Calculated properties

Calculations on Co on Dy's site in C-type Dy2O3 (on the 8a site with 6 O neighbours at a mean 2.28 Å) with HSE06 (remark: less sure for a partly filled d or f shell; the host's gap may be too narrow; this method missed its lab check) yield a (0/1+) donor level above the valence band of 0.84 eV, a donor ionization energy (0/1+) of 4.63 eV, an acceptor ionization energy (1-/0) of 2.18 eV and a (1-/0) acceptor level below the conduction band of 3.29 eV. With CCSD(T)//ωB97X-D3(BJ), we obtain for the gas-phase abstraction Ga(CH3)3 + NH2 → Ga(CH2)(CH3)2 + NH3 an enthalpy of reaction at 298 K of -33.1 kJ/mol. With r2SCAN ΔSCF, we obtain for Tc on Hf's site in monoclinic HfO2 (P21/c) (charge +3, atom: O with 1 Tc at 1.80 Å and 2 Hf at 2.27 to 2.32 Å, 1.8 Å from the defect) (remark: such values missed their lab check) an initial-state contribution to the O 1s core-level shift relative to the same site in the perfect crystal of 2.94 eV. Calculations on P diffusing interstitially in Ti (P63/mmc, #194) with PBEsol on rescaled r2SCAN geometries (remark: not checked against measurements; reaching this path from the most stable site may cost more) yield a classical energy barrier to three-dimensional migration (no ZPE) of 0.79 eV and a 3D diffusion barrier with r2SCAN zero-point correction of 0.76 eV.